First-principles data

| Crystal | Symmetry | Case | Theory | Result |
|---|---|---|---|---|
| Hg1 O3 V1 | P1̄ | carriers: holes | HSE06 | hole mass in HSE06, in the lightest direction 0.37 mₑ; hole mass in HSE06, in the heaviest direction 25.09 mₑ; assured density-of-states mass of the holes in HSE06 1.85 mₑ; complexity factor of the holes in HSE06 3.2; assured complexity factor of the holes in HSE06 2.9; least vertical distance from the holes' band to the next, near its edge, in HSE06 1.16 eV |
| Rh1 Se1 Si1 | P2₁/c | carriers: holes | HSE06 | hole mass in HSE06, in the lightest direction 0.25 mₑ; hole mass in HSE06, in the heaviest direction 1.54 mₑ; assured density-of-states mass of the holes in HSE06 0.85 mₑ; complexity factor of the holes in HSE06 3.8; assured complexity factor of the holes in HSE06 3.8; least vertical distance from the holes' band to the next, near its edge, in HSE06 0.02 eV |
| Be2 Hg1 Te3 | Imm2 | carriers: holes | HSE06 | hole mass in HSE06, in the lightest direction 0.18 mₑ; hole mass in HSE06, in the heaviest direction 1.02 mₑ; density-of-states mass of the holes in HSE06 0.37 mₑ; assured density-of-states mass of the holes in HSE06 0.37 mₑ; complexity factor of the holes in HSE06 1.1; assured complexity factor of the holes in HSE06 1.1 |
| Lu2Sn2O7 | Fd-3m | carriers: holes | HSE06 | hole mass in HSE06, in the lightest direction 2.10 mₑ; hole mass in HSE06, in the heaviest direction 2.10 mₑ; density-of-states mass of the holes in HSE06 2.71 mₑ; assured density-of-states mass of the holes in HSE06 2.71 mₑ; complexity factor of the holes in HSE06 1.5; assured complexity factor of the holes in HSE06 1.5 |